Computed values

[rev-vdW-DF2] reaction AlH2(N(CH3)2)* → AlH2* + N(CH3)2* on Al-terminated D023-ZrAl3(110): Al-N distance in the transition state (breaking bond) = 2.99 Å, magnitude of the transition state's imaginary frequency (rigid slab) = 152 cm-1, net Bader charge on the adsorbate in the transition state = -1.35 e, zero-point correction to the forward barrier = -0.04 eV